Computed values

gas-phase reaction SnCl3I → SnCl3 + I by PBE0-D3(BJ) → Sn-I distance to the leaving ligand in the reactant 2.638 Å, total Wiberg-Mayer bond order to the leaving ligand 0.96, relaxed force constant of the bond that breaks 174 N/m, Bader charge on the leaving ligand in the reactant -0.30 e, electronic dissociation energy to unrelaxed fragments 265 kJ/mol